Calculations on a slab model of the antipolar orthorhombic Pbca HfO₂ (010) surface (free-standing, 6 cation layers) (top and bottom surfaces each with 5 H₂O added per 50 Å², Miller indices of the 10.0 × 5.2 × 5.0 Å cell) with r2SCAN+rVV10 (remark: not checked against measurements) yield a ⟨q_Bader⟩ of surface H₂O not bound to cations of -0.02 e.